Calculated properties

We ran r2SCAN+rVV10//rev-vdW-DF2 on the reaction Mo(CH2CHCH2)Cp(CO)2(g) → Mo(s) + CH2CCH2(g) + 5/2 C2H2(g) + 2 CO(g) + 1/2 H2(g) (remark: this method missed its lab check, putting depositions too far uphill) and found that its reaction energy without zero-point or thermal corrections is 9.51 eV, its Gibbs reaction energy at 200 °C, all gases at 1 bar each is 5.17 eV, its Gibbs reaction energy at 300 °C, all gases at 1 bar each is 4.37 eV and its Gibbs reaction energy at 400 °C, all gases at 1 bar each is 3.57 eV.

We ran r2SCAN+rVV10//rev-vdW-DF2 on the reaction Ru(cod)(CO)3(g) + 8 HCOOH(g) → Ru(s) + 19 CO(g) + 14 H2(g) (cod: 1,5-cyclooctadiene) (remark: this method missed its lab check, putting depositions too far uphill) and found that its reaction energy without zero-point or thermal corrections is 24.66 eV, its Gibbs reaction energy at 200 °C, all gases at 1 bar each is 4.75 eV, its Gibbs reaction energy at 300 °C, all gases at 1 bar each is 1.40 eV and its Gibbs reaction energy at 400 °C, all gases at 1 bar each is -1.97 eV.